First-principles data

According to r²SCAN+SOC, Ag5Pt2 (I4/mmm, #139) (in the Ag5Cu2 lattice) has a density of states within about 0.2 eV of the Fermi level of 0.513 states/eV per atom.
According to GGA-PBEsol, V6AgAu (Pm-3, #200) has a density of states within about 0.2 eV of the Fermi level of 1.715 states/eV per atom.
At the DFT-LDA level, Ba2Ag4Sn3Pb (P-4m2, #115) shows a density of states within about 0.2 eV of the Fermi level of 0.517 states/eV per atom.
At the HSE12s+SOC level, GaPbBi2 (Fm-3m, #225) (in the GaSnBi2 lattice) (remark: doubtful) shows a density of states within about 0.2 eV of the Fermi level of 0.474 states/eV per atom and a mean Fermi velocity of 9.607 10⁵ m/s.
At the TPSS level, WC-type ruthenium monoboride (+0.8% strain applied along the [11-20] axis) shows a density of states within about 0.2 eV of the Fermi level of 0.284 states/eV per atom and a mean Fermi velocity of 6.501 10⁵ m/s.
At the r²SCAN level, Zr4TaN4 (I4/m, #87) shows a density of states within about 0.2 eV of the Fermi level of 0.286 states/eV per atom.
At the LAK level, ScPtAuCu (Pmmm, #47) ((001) in-plane biaxial strain of +1.5%) shows a density of states within about 0.2 eV of the Fermi level of 0.585 states/eV per atom and a mean Fermi velocity of 4.401 10⁵ m/s.
According to BEEF-vdW, Hf5Ni3 (P4/mmm, #123) has a density of states within about 0.2 eV of the Fermi level of 0.923 states/eV per atom.
According to WC, TiV5W2 (I4/mmm) has a density of states within about 0.2 eV of the Fermi level of 1.550 states/eV per atom.
According to r²SCAN, CrFe3 (Pmmn, #59) has a density of states within about 0.2 eV of the Fermi level of 1.289 states/eV per atom, a shear modulus (Hill average) of 162.3 GPa, a Young's modulus (Hill average) of 414.6 GPa, a Poisson's ratio (Hill average) of 0.277, a longitudinal speed of sound in a polycrystal of 7.684 km/s and a transverse speed of sound in a polycrystal of 4.268 km/s.
At the GGA-PBEsol level, Ru4Pd5 (I4/mmm, #139) shows a density of states within about 0.2 eV of the Fermi level of 1.369 states/eV per atom, a shear modulus (Hill average) of 118.5 GPa, a Young's modulus (Hill average) of 307.3 GPa, an elastic constant C11 of 402.2 GPa, an elastic constant C12 of 146.6 GPa and an elastic constant C13 of 196.1 GPa.
According to BEEF-vdW, AuCu2Mg (I-4m2, #119) has a density of states within about 0.2 eV of the Fermi level of 0.303 states/eV per atom and a mean Fermi velocity of 11.24 10⁵ m/s.
At the optB88-vdW level, Ti5In3 (Cmmm, #65) shows a density of states within about 0.2 eV of the Fermi level of 1.194 states/eV per atom.
According to GGA-PBEsol, MgCoIr2B (P4/mmm, #123) has a density of states within about 0.2 eV of the Fermi level of 0.698 states/eV per atom.
According to HSE, Hf2ZrO (Cc) (-0.5% biaxial strain in the (001) plane) has a density of states within about 0.2 eV of the Fermi level of 0.216 states/eV per atom, an energy relative to the unstrained cell of 0.835 meV/atom and a mean in-plane stress, positive in tension of -1.562 GPa.
At the DFT-LDA level, MnFe2Al (P4/mmm, #123) shows a density of states within about 0.2 eV of the Fermi level of 0.982 states/eV per atom, a mean Fermi velocity of 2.808 10⁵ m/s, a spin polarisation near the Fermi level of -4.83 %, a shear modulus (Hill average) of 58.62 GPa, a Young's modulus (Hill average) of 160.3 GPa and an elastic constant C11 of 226.6 GPa.
At the DFT-LDA level, SrMoCO2 (P4/mmm, #123) (remark: doubtful) shows a density of states within about 0.2 eV of the Fermi level of 0.487 states/eV per atom.
According to DFT-LDA, Cd6Ni (R-3, #148) has a density of states within about 0.2 eV of the Fermi level of 0.330 states/eV per atom.
At the GGA-PBEsol level, MoCrIr6 (P4/mmm, #123) (-1.5% strain applied along the [100] axis) shows a density of states within about 0.2 eV of the Fermi level of 0.649 states/eV per atom, a spin polarisation near the Fermi level of 41.21 %, a largest spin moment on one atom of 1.926 μB, an energy relative to the unstrained cell of 6.335 meV/atom and a uniaxial stress, positive in tension of -9.785 GPa.
At the SCAN level, Pd6Cu2B (Fm-3m, #225) shows a density of states within about 0.2 eV of the Fermi level of 0.534 states/eV per atom.
At the HSE level, ordered ZrAs0.25P0.75 (Pm-3m, #221) (remark: doubtful) shows a density of states within about 0.2 eV of the Fermi level of 0.353 states/eV per atom.
According to GGA-PBEsol, YGe2 (P6/mmm) has a density of states within about 0.2 eV of the Fermi level of 0.458 states/eV per atom and a mean Fermi velocity of 7.174 10⁵ m/s.
According to r²SCAN+SOC, Nb4AlSn (I422) has a density of states within about 0.2 eV of the Fermi level of 0.840 states/eV per atom.
According to HSE, monoclinic tungsten diphosphide (sheared by +1.12% between the [010] and [100] axes) has a density of states within about 0.2 eV of the Fermi level of 0.178 states/eV per atom.
At the r²SCAN level, RbLaV2O6 (Fm-3m) shows a density of states within about 0.2 eV of the Fermi level of 0.339 states/eV per atom.
According to HISS, Hf3Nb3Ir2 (Pmm2, #25) has a density of states within about 0.2 eV of the Fermi level of 0.447 states/eV per atom.
According to GGA-PBEsol, Zr5Tl (Cmmm, #65) ((010) in-plane biaxial strain of +2.4%) has a density of states within about 0.2 eV of the Fermi level of 1.181 states/eV per atom, an energy relative to the unstrained cell of 7.483 meV/atom and a mean in-plane stress, positive in tension of 2.120 GPa.
According to DFT-LDA, Ni8N (Fm-3m, #225) (+1.5% strain applied along the [001] axis) has a density of states within about 0.2 eV of the Fermi level of 1.427 states/eV per atom, a spin polarisation near the Fermi level of -36.94 % and a largest spin moment on one atom of 0.568 μB.
At the HSE level, ordered Zr0.75Ti0.25As (P3m1, #156) shows a density of states within about 0.2 eV of the Fermi level of 0.265 states/eV per atom.
At the vdW-DF-C09 level, Ni4AuIn (C2/m, #12) (at 7.5 GPa) shows a density of states within about 0.2 eV of the Fermi level of 1.170 states/eV per atom.
At the rSCAN level, Pt5Ag (P4/mmm, #123) shows a density of states within about 0.2 eV of the Fermi level of 1.353 states/eV per atom.
According to GGA-PBEsol, MgCr2TaO6 (R3, #146) (in the MgV2TaO6 lattice) has a density of states within about 0.2 eV of the Fermi level of 0.398 states/eV per atom, a spin polarisation near the Fermi level of -8.97 % and a largest spin moment on one atom of 2.416 μB.